monoclinic P21/c Hf₀.₅Zr₀.₅O₂ with 18.8% cation-site Lu doping and 4.69% of O sites vacant for charge compensation, zero stress, one Hf₁₃Zr₁₃Lu₆O₆₁ special quasirandom structure (SQS); r2SCAN+rVV10 (remark: the monoclinic phase is strongly distorted); average AIM (Bader) charge of Lu: 2.21 e; average AIM (Bader) charge of Hf: 2.71 e; average AIM (Bader) charge of Zr: 2.67 e; average AIM (Bader) charge of O: -1.36 e
antipolar orthorhombic (Pbca) HfO2 with Lu on 3.12% of the cation sites and Ta on 3.12% of the cation sites, stress-free, one quasi-random Hf30LuTaO64 cell; r2SCAN+rVV10; average AIM (Bader) charge of Lu: 2.22 e; average AIM (Bader) charge of Hf: 2.73 e; average AIM (Bader) charge of Ta: 3.04 e; average AIM (Bader) charge of O: -1.36 e